Formula  Symmetry  Method  Result
In5Mg3Ba2  P-4m2  r2SCAN  unscreened Drude ħω_p 3.90 eV; lowest principal unscreened plasma frequency 3.22 eV; lowest plasmon excitation energy 10.49 eV; −Re(ε)/Im(ε) at a wavelength of 633 nm 0.22; solar absorptance of an opaque sample 43 %; visible transmittance T_vis at a film thickness of 10 nm 25 %
SnPt2Te3  P-3m1  r²SCAN+rVV10  unscreened Drude ħω_p 4.15 eV; lowest principal unscreened plasma frequency 3.27 eV; lowest plasmon excitation energy 18.17 eV; −Re(ε)/Im(ε) at a wavelength of 633 nm 0.11; solar absorptance of an opaque sample 37 %; visible transmittance T_vis at a film thickness of 10 nm 20 %
Ba2Au3Si  Pmm2  r2SCAN  unscreened Drude ħω_p 3.15 eV; lowest principal unscreened plasma frequency 2.30 eV; lowest plasmon excitation energy 7.86 eV; −Re(ε)/Im(ε) at a wavelength of 633 nm 0.25; solar absorptance of an opaque sample 51 %; visible transmittance T_vis at a film thickness of 10 nm 39 %
La3Ni3Zn  Cmcm  r2SCAN  unscreened Drude ħω_p 2.75 eV; lowest principal unscreened plasma frequency 2.32 eV; lowest plasmon excitation energy 12.17 eV; −Re(ε)/Im(ε) at a wavelength of 633 nm 0.06; solar absorptance of an opaque sample 38 %; visible transmittance T_vis at a film thickness of 10 nm 20 %
Cr8Ta3Hf  P3m1  r2SCAN  unscreened Drude ħω_p 3.00 eV; lowest plasmon excitation energy 21.40 eV; solar absorptance of an opaque sample 38 %; visible transmittance T_vis at a film thickness of 10 nm 10 %; width of the energy range where the principal components of Re ε differ in sign 0.00 eV; absorptive part ε2 of the interband dielectric function averaged from 800 to 2500 nm 44
Sn4AgPd15  P4/mmm  r2SCAN  unscreened Drude ħω_p 2.56 eV; lowest principal unscreened plasma frequency 1.94 eV; −Re(ε)/Im(ε) at a wavelength of 633 nm 0.28; solar absorptance of an opaque sample 35 %; visible transmittance T_vis at a film thickness of 10 nm 18 %; width of the energy range where the principal components of Re ε differ in sign 0.00 eV
GaNi3La2  Fmmm  r2SCAN  unscreened Drude ħω_p 3.07 eV; lowest plasmon excitation energy 12.61 eV; −Re(ε)/Im(ε) at a wavelength of 633 nm 0.32; solar absorptance of an opaque sample 37 %; visible transmittance T_vis at a film thickness of 10 nm 23 %; width of the energy range where the principal components of Re ε differ in sign 0.00 eV
Mg2In2Sn  C2/c  r2SCAN  unscreened Drude ħω_p 6.66 eV; lowest principal unscreened plasma frequency 6.38 eV; lowest plasmon excitation energy 11.77 eV; −Re(ε)/Im(ε) at a wavelength of 633 nm 1.5; solar absorptance of an opaque sample 19 %; visible transmittance T_vis at a film thickness of 10 nm 24 %
Zn16CuHf2  R3m  r2SCAN  unscreened Drude ħω_p 4.14 eV; lowest principal unscreened plasma frequency 4.04 eV; lowest plasmon excitation energy 13.24 eV; solar absorptance of an opaque sample 40 %; visible transmittance T_vis at a film thickness of 10 nm 17 %; width of the energy range where the principal components of Re ε differ in sign 0.00 eV
Rh2FeO6  P-31m  r²SCAN+U  unscreened Drude ħω_p 1.69 eV; lowest principal unscreened plasma frequency 1.63 eV; lowest plasmon excitation energy 9.76 eV; solar absorptance of an opaque sample 67 %; visible transmittance T_vis at a film thickness of 10 nm 53 %; width of the energy range where the principal components of Re ε differ in sign 0.00 eV
Mg5Pt4Au  P4/mmm  r2SCAN  unscreened Drude ħω_p 6.61 eV; lowest principal unscreened plasma frequency 6.12 eV; lowest plasmon excitation energy 15.97 eV; −Re(ε)/Im(ε) at a wavelength of 633 nm 0.78; solar absorptance of an opaque sample 26 %; visible transmittance T_vis at a film thickness of 10 nm 26 %
Zn12Cu5Y2  R-3m  r2SCAN  unscreened Drude ħω_p 4.65 eV; lowest principal unscreened plasma frequency 4.33 eV; lowest plasmon excitation energy 12.80 eV; −Re(ε)/Im(ε) at a wavelength of 633 nm 1.1; solar absorptance of an opaque sample 30 %; visible transmittance T_vis at a film thickness of 10 nm 38 %
Au5MgGe  P4/mmm  r2SCAN  unscreened Drude ħω_p 7.09 eV; lowest principal unscreened plasma frequency 6.66 eV; −Re(ε)/Im(ε) at a wavelength of 633 nm 1.3; solar absorptance of an opaque sample 24 %; visible transmittance T_vis at a film thickness of 10 nm 37 %; width of the energy range where the principal components of Re ε differ in sign 0.00 eV
Bi4Ni3La3  I-43d  r2SCAN  unscreened Drude ħω_p 1.39 eV; lowest plasmon excitation energy 13.03 eV; solar absorptance of an opaque sample 54 %; visible transmittance T_vis at a film thickness of 10 nm 26 %; absorptive part ε2 of the interband dielectric function averaged from 800 to 2500 nm 20
Ag7Au4Sb  C2/m  r2SCAN  unscreened Drude ħω_p 6.04 eV; lowest principal unscreened plasma frequency 5.66 eV; −Re(ε)/Im(ε) at a wavelength of 633 nm 1.4; solar absorptance of an opaque sample 24 %; visible transmittance T_vis at a film thickness of 10 nm 33 %; width of the energy range where the principal components of Re ε differ in sign 0.00 eV
Sc3Au2Ga  P4/mmm  r2SCAN  unscreened Drude ħω_p 4.21 eV; lowest principal unscreened plasma frequency 3.53 eV; lowest plasmon excitation energy 12.57 eV; −Re(ε)/Im(ε) at a wavelength of 633 nm 0.19; solar absorptance of an opaque sample 44 %; visible transmittance T_vis at a film thickness of 10 nm 34 %
SnCu6Y12  Im-3  r2SCAN  unscreened Drude ħω_p 1.64 eV; lowest plasmon excitation energy 12.44 eV; solar absorptance of an opaque sample 45 %; visible transmittance T_vis at a film thickness of 10 nm 28 %; absorptive part ε2 of the interband dielectric function averaged from 800 to 2500 nm 36
Ga3AuCu12  P4/mmm  r2SCAN  unscreened Drude ħω_p 7.53 eV; lowest principal unscreened plasma frequency 7.00 eV; lowest plasmon excitation energy 12.39 eV; −Re(ε)/Im(ε) at a wavelength of 633 nm 1.9; solar absorptance of an opaque sample 20 %; visible transmittance T_vis at a film thickness of 10 nm 37 %
Y3CBi  Pm-3m  r2SCAN  unscreened Drude ħω_p 4.60 eV; lowest plasmon excitation energy 14.67 eV; −Re(ε)/Im(ε) at a wavelength of 633 nm 0.12; solar absorptance of an opaque sample 51 %; visible transmittance T_vis at a film thickness of 10 nm 53 %; absorptive part ε2 of the interband dielectric function averaged from 800 to 2500 nm 17
InAu2Ag4  C2/m  r2SCAN  unscreened Drude ħω_p 7.24 eV; lowest principal unscreened plasma frequency 5.54 eV; −Re(ε)/Im(ε) at a wavelength of 633 nm 1.1; solar absorptance of an opaque sample 23 %; visible transmittance T_vis at a film thickness of 10 nm 36 %; width of the energy range where the principal components of Re ε differ in sign 0.00 eV
AlCu3Ba2Ge4  P-4m2  r2SCAN  unscreened Drude ħω_p 4.19 eV; lowest principal unscreened plasma frequency 2.30 eV; lowest plasmon excitation energy 12.53 eV; solar absorptance of an opaque sample 46 %; visible transmittance T_vis at a film thickness of 10 nm 34 %; width of the energy range where the principal components of Re ε differ in sign 0.00 eV
Zn6Pt4La  P-6m2  r2SCAN  unscreened Drude ħω_p 4.11 eV; lowest principal unscreened plasma frequency 3.01 eV; lowest plasmon excitation energy 8.36 eV; −Re(ε)/Im(ε) at a wavelength of 633 nm 0.68; solar absorptance of an opaque sample 29 %; visible transmittance T_vis at a film thickness of 10 nm 26 %
AgNa4  I41/a  r2SCAN  unscreened Drude ħω_p 4.18 eV; lowest plasmon excitation energy 6.12 eV; −Re(ε)/Im(ε) at a wavelength of 633 nm 4.3; solar absorptance of an opaque sample 16 %; visible transmittance T_vis at a film thickness of 10 nm 70 %; width of the energy range where the principal components of Re ε differ in sign 0.00 eV
Ga2InMg8  P-1  r2SCAN  unscreened Drude ħω_p 6.38 eV; lowest principal unscreened plasma frequency 6.00 eV; lowest plasmon excitation energy 11.88 eV; −Re(ε)/Im(ε) at a wavelength of 633 nm 1.7; solar absorptance of an opaque sample 15 %; visible transmittance T_vis at a film thickness of 10 nm 16 %
ZnRh5Mg2As2  P4/mbm  r2SCAN  unscreened Drude ħω_p 3.60 eV; lowest principal unscreened plasma frequency 2.40 eV; lowest plasmon excitation energy 18.40 eV; −Re(ε)/Im(ε) at a wavelength of 633 nm 0.19; solar absorptance of an opaque sample 42 %; visible transmittance T_vis at a film thickness of 10 nm 30 %
SnHf2  Pnma  r2SCAN  unscreened Drude ħω_p 2.24 eV; lowest principal unscreened plasma frequency 2.00 eV; lowest plasmon excitation energy 17.29 eV; solar absorptance of an opaque sample 45 %; visible transmittance T_vis at a film thickness of 10 nm 21 %; width of the energy range where the principal components of Re ε differ in sign 0.00 eV
Pd2HfMg2  Cmmm  r2SCAN  unscreened Drude ħω_p 5.59 eV; lowest principal unscreened plasma frequency 5.36 eV; lowest plasmon excitation energy 10.89 eV; −Re(ε)/Im(ε) at a wavelength of 633 nm 0.77; solar absorptance of an opaque sample 35 %; visible transmittance T_vis at a film thickness of 10 nm 44 %
Rh2GeSb  Pmc21  r2SCAN  unscreened Drude ħω_p 3.60 eV; lowest principal unscreened plasma frequency 2.62 eV; lowest plasmon excitation energy 19.69 eV; solar absorptance of an opaque sample 50 %; visible transmittance T_vis at a film thickness of 10 nm 20 %; width of the energy range where the principal components of Re ε differ in sign 0.10 eV
Ru5TaZr4  P4/mmm  r2SCAN  unscreened Drude ħω_p 4.17 eV; lowest principal unscreened plasma frequency 3.66 eV; lowest plasmon excitation energy 12.01 eV; solar absorptance of an opaque sample 44 %; visible transmittance T_vis at a film thickness of 10 nm 20 %; width of the energy range where the principal components of Re ε differ in sign 0.00 eV
Hf7B6C3  Cmmm  r2SCAN  unscreened Drude ħω_p 3.18 eV; lowest principal unscreened plasma frequency 1.44 eV; lowest plasmon excitation energy 21.58 eV; solar absorptance of an opaque sample 50 %; visible transmittance T_vis at a film thickness of 10 nm 24 %; width of the energy range where the principal components of Re ε differ in sign 0.15 eV
MgHfSb  P4/nmm  r2SCAN  unscreened Drude ħω_p 3.18 eV; lowest principal unscreened plasma frequency 1.08 eV; lowest plasmon excitation energy 16.56 eV; solar absorptance of an opaque sample 57 %; visible transmittance T_vis at a film thickness of 10 nm 24 %; width of the energy range where the principal components of Re ε differ in sign 0.41 eV
HfMn2Ge2  I4/mmm  r2SCAN  unscreened Drude ħω_p 4.21 eV; lowest principal unscreened plasma frequency 3.82 eV; lowest plasmon excitation energy 17.96 eV; solar absorptance of an opaque sample 46 %; visible transmittance T_vis at a film thickness of 10 nm 26 %; width of the energy range where the principal components of Re ε differ in sign 0.00 eV